{"compound": "HfSi3O8", "space_group": "P-4", "method": "PBE0", "theoretical band gap [eV]": 7.33}
{"compound": "Bi2CoAlO6", "space_group": "P4/mmm", "method": "MACE-MPA-0 (machine-learned potential)", "C44 [GPa]": 88.68, "Poisson's ratio (Hill)": 0.251, "speed of sound (longitudinal, polycrystalline) [km/s]": 5.339, "aggregate shear-wave velocity V_S [km/s]": 3.077, "Debye temperature derived from elastic moduli [K]": 455.6}
{"compound": "Th2Si", "space_group": "I4/mcm, No. 140", "method": "DFT (r2SCAN)", "remark": "without LO-TO splitting", "ω_max(Γ) [cm⁻¹]": 273}
{"compound": "LaB6", "space_group": "Pm-3m, No. 221", "system": "under +4.5% shear between [110] and [001]", "method": "DFT (PBEsol)", "density of states N(E) averaged over approximately E_F ± 0.2 eV [states/eV per atom]": 0.140}
{"compound": "Cd2AsF", "space_group": "R3m", "system": "at 2 GPa", "method": "DFT (PBE)", "remark": "doubtful", "density of states N(E) averaged over approximately E_F ± 0.2 eV [states/eV per atom]": 0.030}
{"compound": "Cu2NF", "space_group": "P-4m2, No. 115", "system": "at 15 GPa", "method": "DFT (r2SCAN)", "ΔV/V [%]": -10.31}
{"compound": "PdFe2Ru", "space_group": "P4/mmm, No. 123", "system": "(100) plane strained biaxially by +0.75%", "method": "MACE-MPA-0 (machine-learned potential)", "remark": "not the ground state", "mean atomic volume [Å³/atom]": 13.7}
{"compound": "Cr2OSeBr2", "space_group": "Pmm2, No. 25", "method": "rev-vdW-DF2", "max. atomic spin moment m_s [μ_B]": 3.072}
{"compound": "CaGe2", "space_group": "I4/mmm, No. 139", "method": "DFT (PBE)", "density of states N(E) averaged over approximately E_F ± 0.2 eV [states/eV per atom]": 0.438, "average electron speed at the Fermi level [10⁵ m/s]": 8.650, "Voigt–Reuss–Hill shear modulus [GPa]": 17.19, "Young's modulus (Voigt–Reuss–Hill average) [GPa]": 46.29, "ΔE relative to R-3m [meV per atom]": 181.4, "Poisson's ratio (Hill)": 0.346}
{"compound": "PbCs2F6", "space_group": "Fm-3m, No. 225", "method": "DFT (PBE)", "Voigt–Reuss–Hill shear modulus [GPa]": 4.35, "Young's modulus (Voigt–Reuss–Hill average) [GPa]": 11.61, "C11 [GPa]": 17.66, "C12 [GPa]": 8.70, "C44 [GPa]": 4.26}
{"compound": "BePbS2", "space_group": "P3m1, No. 156", "method": "MACE-MPA-0 (machine-learned potential)", "remark": "doubtful: it relaxed to a cell whose proportions differ from the given one's by over 8%", "formation energy from the elements [eV/atom]": -0.53}
{"compound": "InBiSe3", "system": "2D sheet, uniaxially strained in-plane by +2.4%, normal to a shortest lattice vector", "method": "DFT (LDA)", "conduction band minimum below the vacuum level [eV]": 5.36}
{"compound": "LiTaO3", "space_group": "Cmcm", "method": "DFT (PBEsol)", "formation energy from the elements [eV/atom]": -2.60, "experiment": "LiTaO3 (hexagonal, R3c): formation enthalpy = -1419.2 kJ/mol (298 K)"}
{"compound": "GaYN2", "space_group": "P-4m2, No. 115", "method": "DFT (PBE)", "hole eff. mass (directional harmonic avg.) [m₀]": 1.464, "Voigt–Reuss–Hill shear modulus [GPa]": 35.26, "Young's modulus (Voigt–Reuss–Hill average) [GPa]": 96.69, "C11 [GPa]": 209.0, "C12 [GPa]": 60.10}
{"compound": "GeHfO4", "space_group": "P21/c", "method": "DFT (r2SCAN)", "softest optical mode frequency at q = 0 (negative if unstable) [cm⁻¹]": 61.73}
{"compound": "Al3PAs2", "space_group": "P63mc, No. 186", "method": "PBE0@PBE", "theoretical band gap [eV]": 3.00}